With r²SCAN+D3(BJ), we obtain for O-site F (FO) (site 5 of 5) in Ba2O6SnTi (Pmm2, no. 25) (1 out of 24) a total spin moment m_s of the cell of 0.915 Bohr magnetons and a max. atomic spin moment m_s of 0.223 Bohr magnetons. With DFT-r2SCAN, we obtain for a neutral Nb interstitial in LaNbO4 (I41/a) (24-atom cell) a total spin moment m_s of the cell of 1 Bohr magnetons and a max. atomic spin moment m_s of 0.404 Bohr magnetons. With DFT (LDA), we obtain for a neutral As vacancy (VAs) (site 2 of 2) in ordered AlP0.5As0.5 (P-4m2, no. 115) (24-site supercell) (remark: doubtful) a total spin moment m_s of the cell of 0.331 Bohr magnetons and a max. atomic spin moment m_s of 0.029 Bohr magnetons. With RPBE+D3, we obtain for a neutral Ge vacancy (VGe) (site 3 of 3) in ordered Ge1.5Si1.5N4 (Pm, no. 6) (28-site supercell) a total spin moment m_s of the cell of 4.003 Bohr magnetons and a max. atomic spin moment m_s of 0.674 Bohr magnetons. With r²SCAN+rVV10, we obtain for Se-site Bi (BiSe) (next to 1 Mo and 2 W) in a sheet of MoS2Se2W (1 out of 12) a total spin moment m_s of the cell of 1 Bohr magnetons and a max. atomic spin moment m_s of 0.138 Bohr magnetons. With DFT-PBEsol, we obtain for C substituting for N (site 3 of 6) in Y4InAlN6 (P3m1) (16.7% C) (remark: doubtful: the moment doesn't fit the electron count, so bands are partly filled on this k-mesh) a total spin moment m_s of the cell of 0.728 Bohr magnetons and a max. atomic spin moment m_s of 0.284 Bohr magnetons. With DFT-PBE, we obtain for a neutral Ga vacancy (VGa) in F3Ga (R-3c, no. 167) (32-site supercell) a total spin moment m_s of the cell of 3 Bohr magnetons and a max. atomic spin moment m_s of 0.439 Bohr magnetons. Calculations on a neutral Te-on-Cr antisite (TeCr) in a sheet of CrGeTe3 (30-site supercell) with DFT-PBEsol yield a total spin moment m_s of the cell of 14 Bohr magnetons and a max. atomic spin moment m_s of 2.864 Bohr magnetons. Calculations on a neutral Al self-interstitial (Al_i) in AlAs3Ga2 (P-4m2, no. 115) (24-site supercell) with DFT-PBEsol (remark: doubtful) yield a total spin moment m_s of the cell of 0.102 Bohr magnetons and a max. atomic spin moment m_s of 0.027 Bohr magnetons. Calculations on a neutral Sc vacancy (VSc) in InO3Sc (R32, no. 155) (40-site supercell) with DFT-PBE yield a total spin moment m_s of the cell of 3 Bohr magnetons and a max. atomic spin moment m_s of 0.430 Bohr magnetons. With rVV10, we obtain for S-site P (PS) (site 3 of 3) in ordered GaSe0.625S0.375 (P3m1, no. 156) (1 out of 9) (remark: doubtful) a total spin moment m_s of the cell of 0.125 Bohr magnetons and a max. atomic spin moment m_s of 0.028 Bohr magnetons. With DFT-PBEsol, we obtain for As-site Sn (SnAs) in As2Fe (Pnnm, no. 58) (1 out of 16) (remark: doubtful) a total spin moment m_s of the cell of 0.142 Bohr magnetons and a max. atomic spin moment m_s of 0.055 Bohr magnetons. With PBE+D3, we obtain for In-site Pb (PbIn) (site 1 of 3) in GaIn3SSe3 (P3m1, no. 156) ((0001) biaxial strain ε_∥ = +3% (ordered-cell indexing), 1 of 12 sublattice sites) (remark: doubtful: the moment doesn't fit the electron count, so bands are partly filled on this k-mesh) a total spin moment m_s of the cell of 0.666 Bohr magnetons and a max. atomic spin moment m_s of 0.163 Bohr magnetons. Calculations on Hg substituting for Ga in GaAl3O6 (R3) (1 in 4) with DFT-PBE yield a total spin moment m_s of the cell of 1 Bohr magnetons and a max. atomic spin moment m_s of 0.162 Bohr magnetons. Calculations on a neutral Al vacancy (VAl) (site 1 of 2) in Al2As3B (P3m1, no. 156) (24-site supercell) with DFT-PBE (remark: doubtful) yield a total spin moment m_s of the cell of 0.204 Bohr magnetons and a max. atomic spin moment m_s of 0.043 Bohr magnetons. With PBE+D3, we obtain for C-site N (NC) (site 1 of 5) in CSn (P3m1, no. 156) (x_N = 20%) (remark: doubtful) a total spin moment m_s of the cell of 0.025 Bohr magnetons and a max. atomic spin moment m_s of 0.006 Bohr magnetons. Calculations on Ti-site Fe (FeTi) (site 1 of 2) in BaO6SrTi2 (P4mm, no. 99) (1 out of 8) with DFT-PBEsol (remark: doubtful) yield a total spin moment m_s of the cell of 2 Bohr magnetons. With WC, we obtain for Mg-site Au (AuMg) in ordered Mg0.5Zn0.5O (P-4m2, no. 115) (x_Au = 12.5%) a total spin moment m_s of the cell of 0.998 Bohr magnetons and a max. atomic spin moment m_s of 0.325 Bohr magnetons. With DFT-PBEsol, we obtain for B-site Ti (TiB) in w-BN (1 out of 24) (remark: doubtful) a total spin moment m_s of the cell of 1 Bohr magnetons. Calculations on neutral F at an interstitial site (F_i) in ordered Cd0.5Zn0.5O (P-4m2, no. 115) (32-site supercell) with DFT (LDA) yield a total spin moment m_s of the cell of 0.964 Bohr magnetons and a max. atomic spin moment m_s of 0.199 Bohr magnetons. Calculations on Al-site Pb (PbAl) in Al2LaO6Y (R32, no. 155) (1 out of 8) with DFT-PBEsol yield a total spin moment m_s of the cell of 0.998 Bohr magnetons and a max. atomic spin moment m_s of 0.266 Bohr magnetons. Calculations on Li-site Cd (CdLi) (site 1 of 2) in ordered Li0.8Na0.2F (I4/mmm, no. 139) (1 out of 20) with PBE+D3(BJ) yield a total spin moment m_s of the cell of 1 Bohr magnetons and a max. atomic spin moment m_s of 0.243 Bohr magnetons. With DFT-HSE06, we obtain for Ga substituting for Si in 3C-SiC (F-43m) (1 in 27) (remark: doubtful) a total spin moment m_s of the cell of 0.250 Bohr magnetons and a max. atomic spin moment m_s of 0.023 Bohr magnetons. With DFT-PBE, we obtain for a neutral Ag vacancy (VAg) (3-fold site) in Ag5HgO6Sb (P-31c, no. 163) (26-site supercell) (remark: doubtful) a total spin moment m_s of the cell of 0.309 Bohr magnetons and a max. atomic spin moment m_s of 0.026 Bohr magnetons. Calculations on a neutral Ni vacancy in NiO (R-3m) (28-atom cell) with vdW-DF-cx yield a total spin moment m_s of the cell of 0.000 Bohr magnetons and a max. atomic spin moment m_s of 1.272 Bohr magnetons. Calculations on Bi substituting for Si in TiSiO4 (F-43m) (1 in 4) with DFT-r2SCAN yield a total spin moment m_s of the cell of 1 Bohr magnetons and a max. atomic spin moment m_s of 0.177 Bohr magnetons. With HSE03, we obtain for Zn-site Mn (MnZn) (site 4 of 4) in ordered Mg0.2Zn0.8O (R3m, no. 160) (1 out of 12) a total spin moment m_s of the cell of 5 Bohr magnetons and a max. atomic spin moment m_s of 4.480 Bohr magnetons. With DFT-r2SCAN, we obtain for a neutral Sn vacancy (VSn) (site 1 of 3) in ordered Sn1.5Ge1.5N4 (Pm, no. 6) (28-site supercell) a total spin moment m_s of the cell of 4 Bohr magnetons and a max. atomic spin moment m_s of 0.636 Bohr magnetons. With optB88-vdW, we obtain for N substituting for O (site 1 of 2) in Ti3NiO6 (R3) (16.7% N) a total spin moment m_s of the cell of 1 Bohr magnetons and a max. atomic spin moment m_s of 0.955 Bohr magnetons. With DFT-r2SCAN, we obtain for a neutral Li vacancy (VLi) in AgLiO (P-42m, no. 111) (24-site supercell) (remark: doubtful: the moment doesn't fit the electron count, so bands are partly filled on this k-mesh) a total spin moment m_s of the cell of 0.544 Bohr magnetons and a max. atomic spin moment m_s of 0.092 Bohr magnetons. With SCC-DFTB (tight binding), we obtain for the neutral vacancy (VSi) in diamond cubic Si (32-site supercell) a total spin moment m_s of the cell of 0.000 Bohr magnetons and a max. atomic spin moment m_s of 0.000 Bohr magnetons. With DFT (LDA), we obtain for a neutral Mg-on-Ta antisite in MgTaNbO6 (P-421m) (36-atom cell) (remark: doubtful: the moment doesn't fit the electron count, so bands are partly filled on this k-mesh) a total spin moment m_s of the cell of 1.771 Bohr magnetons and a max. atomic spin moment m_s of 0.217 Bohr magnetons.